Calculated properties

Compound & Method & J_s [T] \\
\hline
cubic double perovskite NbCrSr2O6 & r²SCAN+U & 0.00 \\